mBEEF run on AlSiO₃, slab model of the (101̄0) surface, slab thickness of about 8 Å, indexed in the ordered cell, O atoms nearest the surface replaced with Se finished: theoretical bandgap energy = 2.84 eV
vdW-DF-C09 run on Ta₂PdSe₆ [C2/m, monoclinic] finished: density of electronic states g(E) within roughly 0.4 eV on either side of the Fermi level = 0.182 states/eV per atom
r2SCAN run on Pd₅Ag₃ [Fmmm, orthorhombic] finished: lattice parameter a = 5.578 Å, unit-cell edge length b = 8.095 Å, unit-cell edge length c = 11.14 Å, density = 11.30 g cm⁻³, mean nearest-neighbour distance = 2.766 Å, minimum nearest-neighbour distance = 2.758 Å
AM05 run on ditungsten boride (W₂B) [I4/mcm, tetragonal], point defect Ge_W, 1 in every 16 substituted finished: density of electronic states g(E) within roughly 0.4 eV on either side of the Fermi level = 0.498 states/eV per atom